Computed values

With WC, we obtain for MnFe2Al in I4/mmm a maximum site-projected spin moment of 2.122 Bohr magnetons.

With PBE, we obtain for La2CrCo2Ga5 in #72 a maximum site-projected spin moment of 3.100 Bohr magnetons.